Simulation summary

* β-gallium oxide, Mg$_{\mathrm{Ga}}$ defect, charge +1, spin 1, on the Ga site with 6 O at a mean 2.00 Å, about C1 symmetry, nucleus: Mg with 6 O at 1.99 to 2.15 Å, part of the defect, 2.15 Å from the atom with the most spin: PBEsol on HSE06 geometries (remark: the isotropic part lacks core polarization) isotropic hyperfine constant a(²⁵Mg) 1.44 MHz, axial component b of the ²⁵Mg hyperfine tensor (A$_∥$ = A$_{iso}$ + 2b) 0.07 MHz
* magnesium oxide (MgO) in Fm$\bar{3}$m, Va$_{\mathrm{O}}$-Va$_{\mathrm{Mg}}$, charge +1, spin 1/2, about C4v symmetry, nucleus: Mg with 6 O at 2.06 to 2.15 Å, 2.15 Å from the atom with the most spin, mean of 4 alike: r²SCAN on HSE06 geometries (remark: the isotropic part lacks core polarization) isotropic hyperfine constant a(²⁵Mg) 2.01 MHz, axial component b of the ²⁵Mg hyperfine tensor (A$_∥$ = A$_{iso}$ + 2b) -0.15 MHz
* beta-Si3N4 in P63/m, Mg on Si's site, charge 0, spin 1, about Cs symmetry, nucleus: Mg with 4 N at 1.91 to 2.02 Å, part of the defect, 1.98 Å from the atom with the most spin: PBEsol on HSE06 geometries (remark: the isotropic part lacks core polarization) isotropic hyperfine constant a(²⁵Mg) 2.00 MHz, axial component b of the ²⁵Mg hyperfine tensor (A$_∥$ = A$_{iso}$ + 2b) -0.05 MHz